At the RPBE level, Nb diffusion in bulk fcc Rh (remark: the same calculation in r2SCAN missed its lab check) shows a migration barrier of the Nb_Rh–V_Rh complex of 1.83 eV. At the HSE06 level, an unsaturated bond on a Ga atom bonded to three N atoms, close to the interface of SiO2 on the polar faces of GaN (0.7 Å into the GaN from interface 1, the Ga face, (0001), of GaN against SiO2, total charge 0, reaction: among the atoms of Ga-H + H′2, a step that breaks Ga-O, Ga-H and H-H and forms Ga-H and H-H) (remark: one path at one site in one model; a more direct path may be much lower; not checked against measurements) shows an ETS − EIS of 0.87 eV. At the PBE0-D3(BJ) on r2SCAN+rVV10 geometries level, the reaction B-C + HBr → B-Br + H-C of one molecule with one B-C bond in amorphous SiBCN with 8% H (modelled as Si28B24N54C8H10) (at one 1.57 Å bond picked as typical, with the attacked B bonded to 2 N and 1 C, and the leaving C to 2 B and 2 Si at angles of 108°, 113° and 114° to the bond) (remark: not checked against measurements; the glass is a bond-switching model; this glass's gap and easiest reactions may be those of defects) shows an E(pre-reaction complex) − E(empty glass) − E(free molecule) of 1.80 eV. At the r2SCAN level, H at the Ru(0001)/TiN(111) coincidence interface with N-terminated TiN (most stable site, one solute atom per 1.01 nm², matched at 16:13 surface cells, rotated by 13.9°, TiN strained by 0.3% and 0.3%) (remark: an idealized interface, with no sites tried inside the TiN) shows a Bader charge of the H solute of -0.24 e. According to one-shot HSE06 on r2SCAN+rVV10 orbitals and geometries, a T-phase (P42/nmc) Hf0.5Zr0.5O2 (101) film with 6 layers of metal ions and vacuum on both sides (indexed on a 3.6 × 3.6 × 5.2 Å cell, Hf and Zr in alternate planes, 1×2 cell, bare, doped with 1 Si for Hf per 90 Å² cell, dopants in the second cation layer at the face with the lower vacuum level before doping) (remark: not checked against measurements) has a solution energy with α-cristobalite consumed and monoclinic HfO2 released of 0.776 eV per Si. At the r2SCAN level, F at the Σ17 (530)[001] STGB in bcc W (one solute atom per 0.88 nm²) (remark: this method missed its lab check) shows a min E_seg vs. substitutional solute in bulk W (E_seg < 0: segregation favored) of -3.10 eV. At the r2SCAN level, Os on Al's site in wurtzite AlN in P63mc (net spin 0 μB at charge +1 and 1 μB at charge 0) shows a mass-weighted structural difference ΔQ = (Σ mi ΔR_i²)^½ between charge states +1 and 0 of 1.50 amu^½ Å and a ΔR_max between charge states +1 and 0 of 0.14 angstrom. At the binary-encounter-Bethe (BEB) theory on Hartree-Fock orbitals with an ωB97M-V threshold level, gaseous GeO(OH) (name: hydroxooxogermanium) (remark: this method missed its lab check; its ionization threshold is unsure) shows a total electron ionization (EI) cross-section maximum of 5.79 Å². At the ωB97M-V/SMD//B3LYP-D4 level, the first transition state in the aqueous cleavage of the Ge-O bond of Ge(OH)F2-OSiH3 (a cluster model of SiGe's oxide) by acid hydrolysis with H3O⁺ (3 further explicit waters, etchant at 1 mol/L, associative path; at this point: Ge-O forms) shows a bond order (Wiberg) of the Ge–O linkage to the departing fragment of 0.75, an IAO charge on the central Ge atom of 1.91 e, a leaving O atom charge (IAO) of -0.95 e and a bond order (Wiberg) of the nascent Ge–O bond of 0.07. At the HSE06-D3(BJ)//r2SCAN+rVV10 level, the reaction O-H* + VO(OiPr)3 → O-V(OH)(OiPr)3* (addition across a double bond) on α-cristobalite SiO2(101) terminated by 4.9 non-geminal single silanol groups per nm² (1.63 nm² cell) (remark: not checked against measurements) shows an E_ads of the unreacted molecule (negative = bound) of -1.40 eV, an E(product) − E(separated reactants) of -0.56 eV and an E(product, best site found) − E(separated reactants) of -0.92 eV. According to PBEsol, diffusion of the pair of substitutional Mn and a vacancy on Si sites along the (110) twin boundary in MnP-type NiSi (remark: not checked against measurements; a path might leave an antisite behind) has a migration barrier along [001] of 1.13 eV, a migration barrier along [1-10] of 1.13 eV, a lowest-direction migration energy relative to bulk of -0.20 eV and a migration barrier in the easiest direction minus the bulk's, plus the segregation energy of -1.72 eV. At the PBEsol level, polar orthorhombic Hf0.5Zr0.5O2 doped with 3.12% Sr (cation-site basis) with both compensating (1.56%) and uncompensated (1.56%) vacancies on the O sites (stress-free, one quasi-random Zr16Hf15SrO62 cell) (remark: not checked against measurements) shows a tr(ε^S)/3 (static, relative) of 25.6, a tr(ε∞)/3 of 5.49, a static dielectric constant for E ∥ a (long axis), clamped cell of 23.3, a static dielectric constant along b at fixed strain of 27.3 and an εcc(0) at fixed strain, c being the polar axis of 26.3. According to TASK, O_i point defect near the interface of a-Al2O3 on a-In3GaZn2O8 (2.2 Å into the amorphous Al2O3 from interface 1, bonded to 1 Al + 1 In + 1 O at charge +2, bonded to 2 Al + 1 In at charge -2) (remark: one site in one model; not converged with the cell's size; the same calculation in HSE06 missed its lab check) has a defect effective U parameter centered on charge state 0 of 0.90 eV. According to r2SCAN+rVV10, Zn2 cluster adsorbed on clean InP(110) (lowest form found, unreacted with the surface) (remark: this method missed its lab check; the intact adatom is only metastable) has an energy per atom to break the cluster up completely into isolated adatoms on the surface of -0.07 eV and a single-atom removal energy, referenced to an isolated adatom on the surface of -0.14 eV. According to ωB97M-V//ωB97X-D3(BJ), the gas-phase ligand exchange HfH3F + SiH4 → HfH4 + SiH3F has an Eckart tunneling coefficient of the highest-lying transition state at 100 °C of 1, an Eckart tunneling coefficient of the highest-lying transition state at 200 °C of 1, an Eckart tunneling coefficient of the highest-lying transition state at 300 °C of 1 and an Eckart tunneling coefficient of the highest-lying transition state at 400 °C of 1. At the level of a mean-field microkinetic model on optB88-vdW//rev-vdW-DF2 (worse than guessing on published processes), thermal ALD of Cu on Cu(111) from Cu(hfac)2, then O2, then NH3 (doses: 10 Pa for 2 s then 100 Pa for 10 s then 100 Pa for 10 s, with 5 s purges, hfac: hexafluoroacetylacetonate) (remark: this model missed its lab check; the precursor already loosens a ligand as it lands; the model has no sink for the precursor's carbon, so any that stays limits growth; saturation is unsure, as dense layers rebuild the surface; self-limited growth) shows a net Cu atom uptake per ALD cycle at 400 °C of 1.6 atoms/nm². According to HSE06, the polar Pca2₁ phase of ZrO2 with 6.25 cat.% Sr and 12.5 cat.% Ta (stress-free, one quasi-random Zr26Ta4Sr2O64 cell) (remark: not checked against measurements) has a tr(ε∞)/3 of 4.67. According to HSE06 on r2SCAN geometries, Ge on As's site at the B core of the 30° Shockley partial in BAs in F-43m (Burgers vector 1/6⟨112⟩, line along ⟨110⟩, glide plane (111), core structure: glide set, with its core atoms paired along the line, one defect per 13.5 Å of line) (remark: the same calculation in r2SCAN missed its lab check in Si; includes the potential of a charged line, which depends on the cell) has a binding energy to the dislocation (positive = attractive) at a Fermi level 0.12 eV above the VBM of 0.11 eV and a binding energy to the dislocation (positive = attractive) at a Fermi level 1.16 eV above the VBM of -0.04 eV. According to r2SCAN+rVV10, the band of the Hf-Cl stretch of Cl bonded to Hf (the lower in wavenumber of 2 such; one mode per cell) at the reacting site before the step O-H* + O-HfCl3* → (O)2HfCl2* + HCl (earlier: HfCl4 binds at O-H and loses Cl as HCl; one surface proton had also moved) on hydroxylated (001)-oriented monoclinic HfO2 surface with 7.6 × 10¹⁴ bridging OH/cm² (1.1 nm² cell) (remark: not checked against measurements; less sure, as it couples to atoms that were held) has an infrared intensity I⊥ (per cell, field perpendicular to the surface plane) of 11 km/mol. According to LAK on r2SCAN geometries, an In atom (bonded to 5 O at 2.13 to 2.33 Å) in amorphous In-Ga-Zn-O (In:Ga:Zn = 5:1:6) (defect-free, quenched sample 5) (remark: such values missed their lab check, which had only other elements; a learned potential made the glass) has a C_Q (e²qQ/h) of ¹¹⁵In of -122 MHz. At the rev-vdW-DF2 level, CCHCHCHCHC* dissociation to CCHCHCCHC* and H* on Mo/Si-terminated t-MoSi2(110) (remark: the barrier may be too low, as DFT didn't follow the whole path) shows a dTS(C-H), breaking bond of 1.58 angstrom, a transition-state imaginary-mode wavenumber with immobile slab atoms, sign dropped of 717 cm^-1, a q_Bader(ads) at the TS of -3.75 e and a ZPE correction to Ea,fwd of -0.16 eV. According to r2SCAN-D4/SMD//B3LYP-D4, B–O bond scission by H3PO4(aq) in the B(OH)2-OSi(OH)3 cluster model of borosilicate glass (no further explicit waters, etchant at 1 mol/L, an alternative to the lowest path found, associative path) (remark: this method missed its lab check) has an overall free-energy barrier ΔG‡ (25 °C, largest climb from the reactants or any earlier minimum) of 50.0 kJ mol⁻¹. According to harmonic transition-state theory on RPBE//rev-vdW-DF2, the elementary step Ru(C2H4)Cl3* → RuCl3* + C2H4* on RuAl(110) with mixed Al/Ru termination has a log10 of the forward rate coefficient in s⁻¹ at 200 °C of 11.6, a log10 of the forward rate coefficient in s⁻¹ at 300 °C of 11.9, a log10 of the forward rate coefficient in s⁻¹ at 400 °C of 12.1 and a base-10 logarithm of the per-site reverse rate constant in s⁻¹ at 300 °C and unit coverages of 12.6. According to DD-RSH-CAM, C in an interstitial position (C_i) in B-Nb2O5 in C2/c (remark: a lower state may be missing; this method missed its lab check) has a (+4/+3) thermodynamic transition level below the conduction band edge of 0.97 eV and a (+3/0) thermodynamic transition level below the conduction band edge of 0.58 eV. According to ωB97X-D3(BJ), an intermediate on the gas-phase potential energy surface for In(CH3)3 + Si2Cl6 → In(SiCl3)(CH3)2 + SiCl3CH3 (singlet, whose only reacting bonds are the old Si-Si and the new Si-C) has a r_In–C (bond cleaved in the reaction) of 2.86 angstrom, an In-C Mayer bond order (bond broken by the reaction) of 0.18, a length of the Si-Si bond cleaved in the reaction of 2.42 angstrom, a Mayer index for the Si–Si bond that undergoes scission of 0.79, a distance between the In and Si atoms that become bonded in the reaction of 3.66 angstrom and an In-Si Mayer bond order (bond formed by the reaction) of 0.00. According to r2SCAN+rVV10, wurtzite GaN alloyed with Zn and Si at 8.33% and 8.33% of the cation sites, respectively ((0001) film at -2% biaxial strain, one quasi-random Ga40Zn4Si4N48 cell, lowest unconstrained path found for polarization reversal in 48 formula units) has a cell volume per cation at the saddle point of 22.16 Å³, a c/a ratio at the transition state of 1.719 and a computed Eg (at the transition state) of 2.06 eV. According to B2GP-PLYP-D3(BJ)//ωB97X-D3(BJ), gaseous Pt(CO)3(SMe2) (name: tricarbonyl(dimethyl sulfide)platinum) (remark: not checked against measurements) has a vertical ionisation energy (VIE) of 8.12 eV, an AIE of 7.55 eV, an adiabatic electron affinity for forming the anion as weakly bound fragments of 0.97 eV and a vertical detachment energy of the anion (weakly bound fragments) of 1.57 eV. At the transition-state theory with Eckart tunneling on CCSD(T)//ωB97X-D3(BJ) level, the gas-phase ligand-exchange reaction YCl3 + SiH2Cl2 → YHCl2 + SiHCl3 (remark: not checked against measurements; in ωB97M-V at 300 °C it's limited by the products' separation, so only an upper bound; its basis overbinds saddles with such heavy atoms, so the barrier is probably too low) shows a log10 of the bimolecular rate constant in cm³/(molecule·s) at 100 °C (high-pressure limit) of -29.0, a log10 of the bimolecular rate constant in cm³/(molecule·s) at 200 °C (high-pressure limit) of -24.7, a log10 of the bimolecular rate constant in cm³/(molecule·s) at 300 °C (high-pressure limit) of -21.8 and a log10 of the bimolecular rate constant in cm³/(molecule·s) at 400 °C (high-pressure limit) of -19.8. According to r2SCAN-D4//ωB97X-D3(BJ), the gas-phase dissociative ionization e⁻ + SbMe2(NiPr2) → SbMe(NiPr2) + CH3⁺ + 2 e⁻ (remark: not checked against measurements) has a thermochemical threshold Eth(0 K) of 12.35 eV. At the r2SCAN+rVV10 level, a slab model of the orthorhombic Pca21 Hf0.5Zr0.5O2 (111) surface (free-standing, 6 cation layers) (polar axis c, Hf and Zr in alternate planes, with 1 × (OH⁻ added on the positive face and H⁺ added on the negative face), doped with 2 La for Hf and 1 O vacancy per 45 Å² cell, dopants in the outermost cation layer at the polarization's negative face) (remark: not checked against measurements) shows a solution energy (hexagonal La2O3 consumed, monoclinic HfO2 formed) of -0.750 eV per La. At the RPBE on r2SCAN geometries level, dissolved Mn in Mo3Si in Pm-3n (rich limits set by the pure elements or spontaneous vacancies, ignoring other compounds) (remark: not checked against measurements) shows an equilibrium Ea for interstitial diffusion from the ground-state site, Mo-rich of 5.54 eV and an equilibrium Ea for interstitial diffusion from the ground-state site, Si-rich of 5.65 eV. According to RPBE on r2SCAN geometries, vacancy-mediated Cr diffusion in CoSi2 in Fm-3m (on Co's site, paired with a vacancy of Co) (remark: not checked against measurements; an upper bound; activation energies built on it missed their lab check) has a migration barrier in all three dimensions of 2.29 eV and an E_saddle,max (solute hops) − E_min (solute–vacancy pair) of 1.98 eV.